Calculated properties

gaseous (SiMe2O)3, name: hexamethylcyclotrisiloxane / G0W0@ωB97X-D3(BJ)//ωB97X-D3(BJ) (remark: not checked against measurements) / ionization energy of occupied level 15, counted from the highest, degenerate levels grouped 22.2 eV / ionization energy of occupied level 16, counted from the highest, degenerate levels grouped 22.8 eV / ionization energy of occupied level 17, counted from the highest, degenerate levels grouped 29.9 eV / ionization energy of occupied level 18, counted from the highest, degenerate levels grouped 31.0 eV
gaseous Se(OH)(OtBu), name: (tert-butoxo)(hydroxo)selenium / G0W0@ωB97X-D3(BJ)//ωB97X-D3(BJ) (remark: not checked against measurements) / ionization energy of occupied level 15, counted from the highest, degenerate levels grouped 21.8 eV / ionization energy of occupied level 16, counted from the highest, degenerate levels grouped 22.6 eV / ionization energy of occupied level 17, counted from the highest, degenerate levels grouped 25.3 eV / ionization energy of occupied level 18, counted from the highest, degenerate levels grouped 30.9 eV / ionization energy of occupied level 19, counted from the highest, degenerate levels grouped 31.7 eV